Simulation summary

Formula	Case	Functional	Remark	Shortest pseudocubic lattice parameter [Å]	Intermediate-length cell edge in the pseudocubic setting [Å]	Longest pseudocubic axis [Å]
HfO$_2$ in the orthorhombic Pbcn structure with 9.38% Co on the cation sublattice and 4.69% charge-compensating vacancies on the O sublattice	σ = 0, single SQS configuration, Hf$_{29}$Co$_3$O$_{61}$	r²SCAN	not checked against measurements	4.896	5.229	5.730
monoclinic (P21/c) ZrO2 with Sn on 37.5% of the cation sites	stress-free, one quasi-random Zr20Sn12O64 cell	LDA	not checked against measurements; the monoclinic phase is strongly distorted	5.042	5.110	5.385
Cr:Hf$_{0.5}$Zr$_{0.5}$O$_2$ in the antipolar Pbca phase, 6.25 cation% Cr, with compensating V_O on 1.56% of O sites	σ = 0, single SQS configuration, Hf$_{15}$Zr$_{15}$Cr$_2$O$_{63}$	r2SCAN+rVV10	not checked against measurements	5.010	5.051	5.214
La/Nb co-substituted HfO$_2$ (monoclinic, P21/c) with cation fractions of 3.12% and 3.12%, respectively	σ = 0, single SQS configuration, Hf$_{30}$LaNbO$_{64}$	r²SCAN	not checked against measurements	5.131	5.197	5.305
tetragonal (P42/nmc) HfO2 with Si on 6.25% of the cation sites	clamped to the polar phase's (111) plane at +1% biaxial strain, in its own lowest orientation, one quasi-random Hf30Si2O64 cell	r2SCAN+rVV10	not checked against measurements; the tetragonal cell is distorted, and is tetragonal only on average	5.006	5.091	5.186
Hf$_{0.5}$Zr$_{0.5}$O$_2$ in the tetragonal P42/nmc structure with Ga replacing 12.5% of the cations, charge-balanced by vacancies on 3.12% of the O sites	σ = 0, single SQS configuration, Hf$_{14}$Zr$_{14}$Ga$_4$O$_{62}$	HSE06	not checked against measurements; the tetragonal cell is distorted, and is tetragonal only on average	5.050	5.076	5.157
Ce-substituted Hf$_{0.5}$Zr$_{0.5}$O$_2$ (monoclinic, P21/c) with a Ce cation fraction of 6.25%	film constrained in plane to the (001) net of the polar phase, biaxially strained by +2%, own lowest-energy orientation, alloy modeled by one Hf$_{15}$Zr$_{15}$Ce$_2$O$_{64}$ SQS	PBEsol	not checked against measurements	5.157	5.162	5.366
P42/nmc ZrO$_2$ containing 12.5 cation% Ta and compensating cation vacancies on 3.12% of the cation sites	σ = 0, single SQS configuration, Zr$_{27}$Ta$_4$O$_{64}$	LDA	not checked against measurements	5.022	5.035	5.117
Ce-substituted Hf$_{0.5}$Zr$_{0.5}$O$_2$ (monoclinic, P21/c) with a Ce cation fraction of 9.38%	σ = 0, single SQS configuration, Zr$_{15}$Hf$_{14}$Ce$_3$O$_{64}$	r2SCAN+rVV10	-	5.156	5.237	5.316
monoclinic (P21/c) ZrO2 with La on 18.8% of the cation sites and compensating vacancies on 4.69% of the O sites	stress-free, one quasi-random Zr26La6O61 cell	r²SCAN	not checked against measurements	5.260	5.310	5.396
polar orthorhombic (Pca21) HfO2 with Al on 6.25% of the cation sites and compensating vacancies on 1.56% of the O sites	clamped to the polar phase's (111) plane at +1% biaxial strain, in its own lowest orientation, one quasi-random Hf30Al2O63 cell	LDA	not checked against measurements	4.970	4.993	5.193
antipolar orthorhombic (Pbca) Hf0.5Zr0.5O2 with Sc on 18.8% of the cation sites and compensating vacancies on 4.69% of the O sites	stress-free, one quasi-random Hf13Zr13Sc6O61 cell	PBEsol	not checked against measurements	5.040	5.076	5.153
Hf$_{0.5}$Zr$_{0.5}$O$_2$, tetragonal, S.G. P42/nmc	film constrained in plane to the (011) net of the polar phase, biaxially strained by 0%, own lowest-energy orientation, alloy modeled by one Hf$_{16}$Zr$_{16}$O$_{64}$ SQS	r²SCAN	not checked against measurements	5.068	5.069	5.267
polar orthorhombic (Pca21) Hf0.5Zr0.5O2 with Ga on 6.25% of the cation sites and compensating vacancies on 1.56% of the O sites	clamped to the polar phase's (001) plane at -3% biaxial strain, in its own lowest orientation, one quasi-random Hf15Zr15Ga2O63 cell	r2SCAN+rVV10	not checked against measurements	4.876	5.086	5.301
O-deficient Ge-doped monoclinic ZrO$_2$ (P21/c), 6.25% of cations replaced by Ge and 3.12% of O sites vacant without charge compensation	σ = 0, single SQS configuration, Zr$_{30}$Ge$_2$O$_{62}$	r2SCAN+rVV10	not checked against measurements	5.136	5.207	5.323
La/Nb co-substituted ZrO$_2$ (monoclinic, P21/c) with cation fractions of 12.5% and 12.5%, respectively	σ = 0, single SQS configuration, Zr$_{24}$La$_4$Nb$_4$O$_{64}$	HSE06	not checked against measurements	5.207	5.226	5.426